Within DD-RSH-CAM, interstitial N in Ga3AlP4 (P-43m) (an ordered alloy) (remark: a lower state may be missing; this method missed its lab check on levels) is found to have a spectral width of the emission at T = 300 K (h⁺ capture, initial q = -1) of 0.44 eV.
A molybdenum atom occupying a lithium lattice site in ferroelectric LiTaO3 was studied in HSE06, where its spectral width of the emission at T = 300 K (h⁺ capture, initial q = +3) equals 0.75 eV.
Within HSE06, W on Zn's site in MgZn3Se4 (P-43m) (an ordered alloy) is found to have a PL band width W(300 K) for electron capture by the +2 state of 0.35 eV.
Within DD-RSH-CAM, the tungsten interstitial in rhombohedral perovskite LaAlO3 (remark: a lower state may be missing; the guest may have taken a host atom's site; this method missed its lab check on levels) is found to have a spectral width of the emission at T = 300 K (h⁺ capture, initial q = +4) of 0.76 eV.